First-principles data

HSE06-D3(BJ)//r2SCAN+rVV10 with a CCSD(T) cluster correction predicts that the etch step (*O)2SiF2 + HF(g) → (*O)SiF3 + *OH (HF breaking the Si-O back bond, with a neighbouring group of the surface as the proton's relay; once the site has reacted with 1 HF) on amorphous SiO$_2$ with 1.4 × 10¹⁴ free OH groups/cm² (at the Si that starts bonded to F at 1.58, F at 1.58, O at 1.59 and O at 1.60 Å, whose 1.60 Å bond breaks, 1.45 nm² cell) (remark: not checked against measurements; one patch of a glass that a learned potential made; one site of one small amorphous model; the surface is metastable, as it has a lower form) has a reactant adsorption energy (negative if bound) of -0.42 eV.